Computed values

[DFT-r2SCAN] parkerite-type Ni3Bi2Se2: distance between the nearest nickel and selenium atoms = 2.29 Å, distance between the nearest nickel and bismuth atoms = 2.74 Å
[r2SCAN+rVV10] CaBi2Se4 [R-3m]: distance between the nearest bismuth and selenium atoms = 2.85 Å, distance between the nearest calcium and selenium atoms = 2.94 Å
[r2SCAN+rVV10] EuIBr [Pnma]: distance between the nearest europium and bromine atoms = 3.10 Å, distance between the nearest europium and iodine atoms = 3.47 Å
[DFT-r2SCAN] IrGeP [Pmn21]: distance between the nearest iridium and phosphorus atoms = 2.35 Å, distance between the nearest germanium and phosphorus atoms = 2.38 Å
[DFT-r2SCAN] HoIrGe2 [Immm]: first-neighbor distance r(Ge–Ge) = 2.45 Å, distance between the nearest iridium and germanium atoms = 2.45 Å, distance between the nearest holmium and germanium atoms = 2.92 Å, distance between the nearest holmium and iridium atoms = 3.15 Å
[r2SCAN+U] CsNiF3 [R-3m]: distance between the nearest nickel and fluorine atoms = 2.01 Å, distance between the nearest cesium and fluorine atoms = 3.07 Å
[DFT-r2SCAN] La2MgO4 [Cmce]: distance between the nearest magnesium and oxygen atoms = 1.97 Å, distance between the nearest lanthanum and oxygen atoms = 2.34 Å
[DFT-r2SCAN] KLi4NbO5 [P-1]: distance between the nearest niobium and oxygen atoms = 1.86 Å, distance between the nearest lithium and oxygen atoms = 1.88 Å, distance between the nearest potassium and lithium atoms = 2.76 Å
[DFT-r2SCAN] Li2PdF6 [P42/mnm]: distance between the nearest palladium and fluorine atoms = 1.92 Å, distance between the nearest lithium and fluorine atoms = 2.00 Å
[DFT-r2SCAN] ThNF [R-3m]: distance between the nearest thorium and nitrogen atoms = 2.37 Å, distance between the nearest thorium and fluorine atoms = 2.61 Å
[DFT-r2SCAN] NaBeAs [P63/mmc]: distance between the nearest beryllium and arsenic atoms = 2.20 Å, distance between the nearest sodium and beryllium atoms = 3.13 Å
[DFT-r2SCAN] CuMg2GaSe4 [I-42m]: distance between the nearest gallium and selenium atoms = 2.43 Å, distance between the nearest copper and selenium atoms = 2.46 Å, distance between the nearest magnesium and selenium atoms = 2.56 Å